When CeCoGeH [#129] is calculated with DFT (r2SCAN), the energy of formation is -0.6 eV per atom.